Compound, Case, Functional, Remark, Result
insertion reaction SiH(CH3)3 + SiH2 → CH3Si(CH3)2SiH3 in the gas phase, -, ωB97X-D3(BJ), -, "activation entropy at 298 K and 1 bar (from separated reactants, singlet path) -150.5 J/(mol K); zero-point contribution to the activation enthalpy (from separated reactants, singlet path) 9.1 kJ/mol"
the gas-phase protolysis SiCl(CH3)3 + HCOOH → Si(CH3)3(OCHO) + HCl, -, ωB97X-D3(BJ), -, "activation entropy at 298 K and 1 bar (from separated reactants, singlet path) -175.1 J/(mol K); zero-point contribution to the activation enthalpy (from separated reactants, singlet path) 4.1 kJ/mol"
gas-phase reaction Ru(cymene) + Si(NH2)4 → RuH(NHSi(NH2)3)(cymene), second reactant: a molecular model of an amino group; surface modeled: silicon nitride; cymene: p-cymene, ωB97X-D3(BJ) (ωB97X-V for some structures), "another of the model's groups binds in the highest saddle, which may lie too low", "activation entropy at 298 K and 1 bar (from separated reactants, triplet path) -170.3 J/(mol K); zero-point contribution to the activation enthalpy (from separated reactants, triplet path) -8.8 kJ/mol"
the gas-phase insertion Pt(MeCp)(CH3)3 + SiH2 → Pt(SiH2CH3)(MeCp)(CH3)2, -, ωB97X-D3(BJ), -, "activation entropy at 298 K and 1 bar (from separated reactants, singlet path) -184.6 J/(mol K); zero-point contribution to the activation enthalpy (from separated reactants, singlet path) 13.6 kJ/mol"
the gas-phase oxidative addition Rh(acac) + HCl → RhH(acac)Cl, acac: acetylacetonate, ωB97X-D3(BJ), a ground state's spin is unsure, "activation entropy at 298 K and 1 bar (from separated reactants, triplet path) -129.9 J/(mol K); zero-point contribution to the activation enthalpy (from separated reactants, triplet path) -2.3 kJ/mol"